Formula & Symmetry & System & Method & Remark & Result \\
\hline
orthorhombic Mg$_{2}$Ir$_{3}$Zn$_{3}$ & Amm2, #38 & (010) face, film thickness 11.8 Å & r2SCAN & - & density of electronic states g(E) within roughly 0.2 eV on either side of the Fermi level 0.459 states/eV per atom \\
Ti2Pd2Ag & - & (100) film, about 15 Å thick (on the ordered crystal's own axes), with Ni for the outermost Pd & HSE06 & - & density of electronic states g(E) within roughly 0.2 eV on either side of the Fermi level 0.444 states/eV per atom; spin polarization around the Fermi energy 4.88 %; max. atomic spin moment m$_{s}$ 1.107 μB \\
cubic SrCaAuAg & F$\bar{4}$3m, #216 & (110) face, film thickness 7.9 Å & WC & - & density of electronic states g(E) within roughly 0.2 eV on either side of the Fermi level 0.652 states/eV per atom \\
NbWGe4 & C2/m & (110) surface, 6.2 Å film & SCAN & - & density of electronic states g(E) within roughly 0.2 eV on either side of the Fermi level 0.575 states/eV per atom \\
orthorhombic Sc$_{2}$CuS & Cmcm, #63 & (110) face, film thickness 10.5 Å & r2SCAN+D3(BJ)-ATM & - & density of electronic states g(E) within roughly 0.2 eV on either side of the Fermi level 0.662 states/eV per atom \\
monoclinic Pt$_{2}$Pd$_{5}$ & C2/m, #12 & (001) face, film thickness 12.2 Å & HSE06 & - & density of electronic states g(E) within roughly 0.2 eV on either side of the Fermi level 1.078 states/eV per atom \\
orthorhombic TaMoS$_{4}$ & Pmma, #51 & sheet, 1 layer thick & LDA & - & density of electronic states g(E) within roughly 0.2 eV on either side of the Fermi level 0.464 states/eV per atom \\
Pd$_{3}$Cu & - & (0001) film, around 9 angstroms thick, outermost copper swapped out for zinc & HSE06 & doubtful & density of electronic states g(E) within roughly 0.2 eV on either side of the Fermi level 0.612 states/eV per atom \\
monoclinic Mg$_{2}$Ga$_{2}$Al$_{3}$ & C2/m, #12 & (100) face, film thickness 9.5 Å & PBEsol & - & density of electronic states g(E) within roughly 0.2 eV on either side of the Fermi level 0.298 states/eV per atom \\
LaPdSb2 & - & (100) film, about 9 Å thick, with As for the outermost Sb & rev-vdW-DF2 & - & density of electronic states g(E) within roughly 0.2 eV on either side of the Fermi level 0.577 states/eV per atom \\
monoclinic Nb$_{2}$NiGe$_{2}$ & C2/m, #12 & - & PBEsol & - & density of electronic states g(E) within roughly 0.2 eV on either side of the Fermi level 0.308 states/eV per atom; shear modulus (VRH average) 86.38 GPa; VRH-averaged elastic modulus E 225.9 GPa; ν (Hill average) 0.308; longitudinal acoustic velocity (polycrystalline average) 5.981 km s⁻¹; transverse acoustic velocity v$_{T}$ in polycrystalline form 3.152 km s⁻¹ \\
TaMnPt2 & I4/mmm & - & HSE03 & - & density of electronic states g(E) within roughly 0.2 eV on either side of the Fermi level 0.442 states/eV per atom; spin polarization around the Fermi energy -44.73 %; max. atomic spin moment m$_{s}$ 3.895 μB \\
rhombohedral IrNi & R$\bar{3}$m, #166 & - & HSE06 & - & density of electronic states g(E) within roughly 0.2 eV on either side of the Fermi level 0.826 states/eV per atom; avg. Fermi velocity v$_{F}$ 6.007 10⁵ m/s \\
YScAuAg & P4mm & (110) surface, 9.7 Å film & PBEsol & - & density of electronic states g(E) within roughly 0.2 eV on either side of the Fermi level 0.901 states/eV per atom \\
tetragonal Ti$_{4}$Mo & I4/m, #87 & (100) face, film thickness 10.7 Å & HISS & - & density of electronic states g(E) within roughly 0.2 eV on either side of the Fermi level 0.906 states/eV per atom \\
rhombohedral TaNb$_{2}$C$_{2}$ & R$\bar{3}$m, #166 & (11$\bar{2}$0) face, film thickness 7.8 Å & r2SCAN & - & density of electronic states g(E) within roughly 0.2 eV on either side of the Fermi level 0.603 states/eV per atom \\
tetragonal SrAu$_{2}$ZnSn & I$\bar{4}$m2, #119 & - & SG4 & - & density of electronic states g(E) within roughly 0.2 eV on either side of the Fermi level 0.495 states/eV per atom \\
TiRh$_{2}$ & - & (010) film, around 12 angstroms thick, outermost titanium swapped out for hafnium & HSE03 & - & density of electronic states g(E) within roughly 0.2 eV on either side of the Fermi level 0.584 states/eV per atom \\
2H-vanadium(IV) sulfide & - & - & LDA & - & density of electronic states g(E) within roughly 0.2 eV on either side of the Fermi level 1.021 states/eV per atom; max. atomic spin moment m$_{s}$ 0.000 μB \\
TiPtPdAu & I-4m2 & (100) surface, 7.9 Å film & PBEsol & - & density of electronic states g(E) within roughly 0.2 eV on either side of the Fermi level 0.978 states/eV per atom \\
tetragonal ZrRhAu & I4mm, #107 & - & r2SCAN+SOC & - & density of electronic states g(E) within roughly 0.2 eV on either side of the Fermi level 0.576 states/eV per atom; avg. Fermi velocity v$_{F}$ 3.033 10⁵ m/s \\
tetragonal La$_{6}$ZnIn & I4/mmm, #139 & - & r2SCAN & - & density of electronic states g(E) within roughly 0.2 eV on either side of the Fermi level 1.211 states/eV per atom \\
hexagonal vanadium digermanide & P6$_{2}$22, #180 & - & PBEsol & - & density of electronic states g(E) within roughly 0.2 eV on either side of the Fermi level 0.638 states/eV per atom \\
tetragonal PrMnGe & P4/nmm, #129 & (100) face, film thickness 4.0 Å & PBEsol & doubtful & density of electronic states g(E) within roughly 0.2 eV on either side of the Fermi level 3.073 states/eV per atom \\